DFT results

crystal & symmetry & case & theory & remark & result \\
\hline
wurtzite aluminum nitride & - & Os$_{\mathrm{Al}}$, total spin moment of 3 μB in the -2 charge state and 2 μB in the -3 charge state & r2SCAN & this method missed its lab check & charge-state transition level (3-/2-) referenced to the VBM 4.59 eV; charge-state transition level (3-/2-) under the CBM 0.31 eV \\
ZrSiO4 & I41/amd & N on O's site, net spin 1 μB at charge +2 and 0 μB at charge +1, in a metastable form at charge +2 & DD-r2SCAN & one charge is never the lowest (negative U); the same atoms are lower as another defect & charge-state transition level (1+/2+) referenced to the VBM 1.70 eV; charge-state transition level (1+/2+) under the CBM 5.98 eV \\
cubic yttrium oxide & No. 206 & Ni$_{\mathrm{Y}}$, at the Y site with 6 O neighbors (average distance 2.28 Å), spin moment 2 μB in the -1 charge state and 1 μB in the -2 charge state, with the -2 charge state in a metastable structure & HISS & this method missed its lab check & charge-state transition level (2-/1-) referenced to the VBM 5.43 eV; charge-state transition level (2-/1-) under the CBM 0.99 eV \\
HfZrO4 & Pc & Ag on Hf's site, net spin 2 μB at charge +1 and 1 μB at charge 0, in a metastable form at charge 0 & r2SCAN & the same atoms are lower as another defect; the spin is unsure; one charge would lose its carrier to a band; the host itself traps this carrier about as well; this method missed its lab check & charge-state transition level (0/1+) referenced to the VBM -0.08 eV; charge-state transition level (0/1+) under the CBM 4.55 eV \\